Computed values

## a-InGaZnO4 (low density, 5.53 g/cc), O atom (bonded to 1 Ga and 3 Zn; 3.80 Å from the defect) at an O vacancy holding two H (charge 0; as two H on metals; the missing O was bonded to 1 In, 1 Ga and 1 Zn; nearest metals Zn at 2.6 Å, In at 2.6 Å, Ga at 2.7 Å, Zn at 2.9 Å and Zn at 3.2 Å)
r2SCAN results
remark: not checked against measurements; a learned potential made the glass; with the core hole its sign may differ
initial-state chemical shift of the O 1s binding energy from its mean in the defect-free film: 0.88 eV
initial-state oxygen 1s core-electron binding energy minus that of the same atom without the defect: 0.36 eV